Q: What does PBE0-D3(BJ)//ωB97X-D3(BJ) give for the gas-phase dissociative electron attachment e⁻ + Ti(vinyl)Cl3 → TiCl3 + C2H3⁻ (remark: not checked against measurements)?
A: The thermochemical onset at 0 K is 1.95 eV.